Computed values

- Ge-for-Al substitution in the Mo(110)/a-Al2O3/Mo(110) stack (excess O: 6.2 nm⁻²), interface 1, 2.4 Å from the electrode's outermost plane, site with 5 O neighbours, 8.9×10¹³ per cm²: LAK (remark: one site in one model) Bader electron transfer from the defect to the electrode -0.29, net Bader charge of the Ge atom 1.52 e
- La on Hf's site in a stack of amorphous HfO2 between TiN(001) electrodes, 2.5 Å from the electrode's outer plane at interface 1, at a site bonded to 1 N + 5 O, 8.6×10¹³ per cm²: LAK (remark: one site in one model) Bader electron transfer from the defect to the electrode -0.43, net Bader charge of the La atom 2.08 e